{"compound": "GeSn3Si2N8", "space_group": "C2", "system": "+1.5% biaxial strain in the (001) plane, other dimensions held", "method": "GGA-PBEsol", "hole eff. mass (directional harmonic avg.) [m₀]": 1.601, "elastic strain energy [meV atom⁻¹]": 5.135, "average in-plane stress (σ_xx + σ_yy)/2 (tensile > 0) [GPa]": 5.052}
{"compound": "In2Al3As5", "space_group": "R3m", "method": "GGA-PBE", "hole eff. mass (directional harmonic avg.) [m₀]": 0.120}
{"compound": "GeSiO4", "space_group": "P2", "system": "on the lattice of SnSiO4", "method": "DFT-LDA", "hole eff. mass (directional harmonic avg.) [m₀]": 3.215}
{"compound": "Li4SbNbO6", "space_group": "C2", "method": "GGA-PBE", "remark": "doubtful", "hole eff. mass (directional harmonic avg.) [m₀]": 1.674}
{"compound": "H2CdGeO4", "space_group": "Pm", "system": "-3% biaxial strain in the (001) plane", "method": "r²SCAN", "hole eff. mass (directional harmonic avg.) [m₀]": 1.528}
{"compound": "Si3GeN4SeO", "space_group": "P1", "system": "-0.75% biaxial strain in the (100) plane", "method": "r²SCAN", "remark": "doubtful", "hole eff. mass (directional harmonic avg.) [m₀]": 1.876}
{"compound": "CdZn2Te3", "space_group": "P3m1", "system": "+2% uniaxial strain along [1-100], other dimensions held", "method": "PBEsol+D3", "hole eff. mass (directional harmonic avg.) [m₀]": 0.147}
{"compound": "Al4PSb3", "space_group": "Pmm2", "system": "+2% biaxial strain in the (001) plane, other dimensions held", "method": "revPBE+D3", "remark": "doubtful", "hole eff. mass (directional harmonic avg.) [m₀]": 0.361}
{"compound": "GeSi2O6", "space_group": "C2", "system": "+2% uniaxial strain along [001], other dimensions held", "method": "GGA-PBE", "remark": "doubtful", "hole eff. mass (directional harmonic avg.) [m₀]": 3.491}
{"compound": "Y2Al2BN5", "space_group": "R3m", "method": "vdW-DF-cx", "hole eff. mass (directional harmonic avg.) [m₀]": 4.553}
{"compound": "Al3P2As", "space_group": "Cc", "method": "RPBE", "hole eff. mass (directional harmonic avg.) [m₀]": 0.321}
{"compound": "MgZn5O6", "space_group": "Cm", "system": "+1.6% biaxial strain in the (001) plane", "method": "GGA-PBE", "hole eff. mass (directional harmonic avg.) [m₀]": 0.566, "elastic strain energy [meV atom⁻¹]": 3.918, "average in-plane stress (σ_xx + σ_yy)/2 (tensile > 0) [GPa]": 3.179}
{"compound": "BFO", "space_group": "R3m", "method": "GGA-PBE", "hole eff. mass (directional harmonic avg.) [m₀]": 1.283, "largest atomic spin magnetic moment [Bohr magnetons]": 3.512, "expt.": "BiFeO3 (R3c): ordered moment = 3.8 μB (for Fe, approximate)"}
{"compound": "Al6N5P", "space_group": "Cm", "method": "GGA-PBE", "remark": "doubtful", "hole eff. mass (directional harmonic avg.) [m₀]": 0.414}
{"compound": "tantalum dioxyfluoride", "space_group": "P42/mmc", "system": "at 6 GPa", "method": "mBJ", "remark": "doubtful", "hole eff. mass (directional harmonic avg.) [m₀]": 2.442}
{"compound": "barium indium tantalate", "space_group": "P4/mmm", "system": "-1.5% biaxial strain in the (110) plane, other dimensions held", "method": "GGA-PBEsol", "remark": "doubtful", "hole eff. mass (directional harmonic avg.) [m₀]": 0.612}
{"compound": "SnWO5", "space_group": "I4mm", "method": "LDA+U", "remark": "doubtful", "hole eff. mass (directional harmonic avg.) [m₀]": 1.500}
{"compound": "CdInAlSe4", "system": "2D sheet", "method": "GGA-PBE", "hole eff. mass (directional harmonic avg.) [m₀]": 0.596}
{"compound": "WMoS4", "space_group": "R3m", "system": "+1.5% uniaxial strain along [1-100]", "method": "GFN1-xTB (tight binding)", "remark": "doubtful: it relaxed to a cell whose proportions differ from the given one's by over 8%", "hole eff. mass (directional harmonic avg.) [m₀]": 0.640, "elastic strain energy [meV atom⁻¹]": 1.914, "σ_uniaxial (tensile > 0) [GPa]": 2.376}
{"compound": "InGa2Al2As5", "space_group": "Cm", "system": "-2% biaxial strain in the (001) plane", "method": "r²SCAN", "hole eff. mass (directional harmonic avg.) [m₀]": 0.192, "elastic strain energy [meV atom⁻¹]": 8.217, "average in-plane stress (σ_xx + σ_yy)/2 (tensile > 0) [GPa]": -2.764}
{"compound": "rosiaite-type lead metaantimonate", "system": "+2.4% biaxial strain in the (10-10) plane, other dimensions held", "method": "GGA-PBEsol", "hole eff. mass (directional harmonic avg.) [m₀]": 0.701, "elastic strain energy [meV atom⁻¹]": 11.04, "average in-plane stress (σ_xx + σ_yy)/2 (tensile > 0) [GPa]": 4.755}
{"compound": "zinc hexafluorostannate", "space_group": "Pm", "system": "+1% biaxial strain in the (100) plane", "method": "r2SCAN+D3(BJ)-ATM", "remark": "doubtful", "hole eff. mass (directional harmonic avg.) [m₀]": 9.024}
{"compound": "NiBi2SnO6", "space_group": "R3", "method": "GGA-PBE", "remark": "doubtful", "hole eff. mass (directional harmonic avg.) [m₀]": 4.118}
{"compound": "Tl2As2HfS6", "space_group": "P-3", "method": "GLLB-SC", "hole eff. mass (directional harmonic avg.) [m₀]": 0.649}
{"compound": "CdBiS2Cl", "space_group": "Pnma", "system": "-3% biaxial strain in the (100) plane", "method": "GGA-PBEsol", "hole eff. mass (directional harmonic avg.) [m₀]": 3.479, "elastic strain energy [meV atom⁻¹]": 9.088, "average in-plane stress (σ_xx + σ_yy)/2 (tensile > 0) [GPa]": -2.024}
{"compound": "Al8Se5S3", "space_group": "Pm", "system": "+0.8% biaxial strain in the (001) plane", "method": "PBE+D3(BJ)", "hole eff. mass (directional harmonic avg.) [m₀]": 0.480, "elastic strain energy [meV atom⁻¹]": 1.101, "average in-plane stress (σ_xx + σ_yy)/2 (tensile > 0) [GPa]": 0.930}
{"compound": "ZrMoO5", "space_group": "Pmn21", "method": "GGA-PBEsol", "remark": "doubtful", "hole eff. mass (directional harmonic avg.) [m₀]": 3.102}
{"compound": "Ga3AlAs4", "space_group": "Amm2", "system": "at 8 GPa", "method": "RPBE+D3", "hole eff. mass (directional harmonic avg.) [m₀]": 0.168}
{"compound": "CdZnS2", "space_group": "P3m1", "system": "+1% biaxial strain in the (0001) plane", "method": "GGA-PBEsol", "hole eff. mass (directional harmonic avg.) [m₀]": 0.393, "elastic strain energy [meV atom⁻¹]": 1.366, "average in-plane stress (σ_xx + σ_yy)/2 (tensile > 0) [GPa]": 1.128}
{"compound": "CsSbNb2O7", "space_group": "P4/mmm", "method": "GGA-PBEsol", "hole eff. mass (directional harmonic avg.) [m₀]": 0.905}
{"compound": "cubic STO", "system": "-4.5% biaxial strain in the (111) plane", "method": "GGA-PBEsol", "hole eff. mass (directional harmonic avg.) [m₀]": 1.092, "elastic strain energy [meV atom⁻¹]": 61.91, "average in-plane stress (σ_xx + σ_yy)/2 (tensile > 0) [GPa]": -19.41}
{"compound": "SiO2", "space_group": "P6222", "method": "DFT-LDA", "remark": "doubtful", "hole eff. mass (directional harmonic avg.) [m₀]": 2.912}